## Sn4PtS8Se2 (Cm)
rVV10 results
electron effective mass m*: 0.59 m0

## K2LiAlP2 (Ibam)
HSE06 results
electron effective mass m*: 0.53 m0

## La2Ni2O5 (P4_2/m)
r2SCAN+rVV10 results
electron effective mass m*: 2.12 m0

## PbCl3 (Fm-3m)
HSEsol results
electron effective mass m*: 0.23 m0

## Li2Cu2In8As3PS8 (Pm)
r2SCAN results
electron effective mass m*: 0.09 m0

## Bi3SbS2Se4 (Pm)
r2SCAN+D3(BJ) results
electron effective mass m*: 0.16 m0

## BeCd2HgTe4 (I-42m)
rMS-RPBEl results
electron effective mass m*: 0.08 m0

## KNaCa2Br6 (R3)
LDA results
electron effective mass m*: 0.33 m0

## K2CaBr4 (C2/m)
r2SCAN+D3(BJ)-ATM results
remark: doubtful
electron effective mass m*: 0.82 m0

## Ba2Zr3O8 (C2/m)
r2SCAN results
electron effective mass m*: 1.37 m0

## ZnAs2F12 (P-1)
rVV10 results
electron effective mass m*: 0.75 m0

## Hf2TiSiC4 (P3m1)
HISS results
electron effective mass m*: 0.56 m0

## Li2TlI3 (P-4m2)
r2SCAN+rVV10 results
electron effective mass m*: 0.45 m0

## TiRhAs (F-43m)
r2SCAN results
electron effective mass m*: 0.62 m0

## MgCd3S2Se2 (R3m)
AM05 results
electron effective mass m*: 0.12 m0

## GaSeF (Pnnm)
MS-B86bl results
electron effective mass m*: 0.30 m0

## Sn6Se11S (Cm)
rev-vdW-DF2 results
remark: doubtful
electron effective mass m*: 0.29 m0

## ordered InSe0.5S0.5 (P6_3mc)
r2SCAN+D3(BJ)-ATM+SOC results
electron effective mass m*: 0.15 m0

## RbMgBi (P4/nmm)
revTPSS results
electron effective mass m*: 0.07 m0

## RbHg2InTe4 (I222)
r2SCAN results
electron effective mass m*: 0.27 m0

## Hf2ZrSnS8 (C2/m), sheet, 2 layers
rVV10 results
electron effective mass m*: 0.37 m0

## titanium dichloride (R3m), freestanding sheet, 3-layer-thick film
LDA results
electron effective mass m*: 1.34 m0

## Zn2HgS3 (Cmc2_1)
rev-vdW-DF2 results
electron effective mass m*: 0.11 m0

## ordered InSe0.75S0.25 (P2/m), freestanding sheet, 2-layer-thick film
HSE12s results
electron effective mass m*: 0.19 m0